Calculated properties

1. a Si dangling bond (backed by two Si and one O) near the interface of HfO2 on Si(001), 0.4 Å into the Si from interface 1, the upper (001) face of Si against HfO2, total charge 0, reaction: Si• + HF → Si-F + H: r²SCAN + transition-state theory with a kT/h prefactor (remark: one path at one site in one model; the released atom ends up bonded, not free; an end point may not be fully relaxed; more than one step, with one saddle converged; the reactants have a lower arrangement; not checked against measurements) log10 of the ZPE-corrected forward rate constant in s⁻¹ at 125 °C 10.2, log10 of the ZPE-corrected forward rate constant in s⁻¹ at 400 °C 11.6
2. the gas-phase ligand exchange RuCl2(CO)3 + Si2H6 → RuHCl(CO)3 + SiH3SiH2Cl: ωB97M-V//ωB97X-D3(BJ) (remark: not checked against measurements) singlet TS enthalpy relative to isolated reactants (T = 298 K) -62.2 kJ mol⁻¹
3. N dopant at the O site of amorphous In-Ga-O with cation ratio In:Ga = 1:2: DFT-HSE06 (remark: a learned potential made the glass; not checked against measurements, and a related check on crystals missed; a single hole may be bound too weakly) standard deviation over sites of the effective correlation energy U 0.99 eV
4. hydrogenated amorphous silicon carbonitride (SiCN:H) with 21% H (modelled as Si46N32C26H28), reaction Si-C + H2O → Si-OH + H-C of one molecule with one Si-C bond, at one 1.92 Å bond picked for a low transition state, with the attacked Si bonded to 1 H, 1 N and 2 C, and the leaving C to 1 H and 3 Si at angles of 97°, 112° and 133° to the bond, in the product: r²SCAN+rVV10 (remark: the glass is a bond-switching model) q_Bader(attacked Si) 2.96 e, net Bader charge on the departing C -1.51 e, Bader charge on the O atom of the molecule -1.49 e, Bader charge on the transferred H atom 0.12 e